First-principles data

gaseous CCl3O, name: trichloromethoxy radical by ωB97X-D3(BJ) => Hirshfeld spin population on the C atom 0.01, Hirshfeld spin population on the O atom 0.77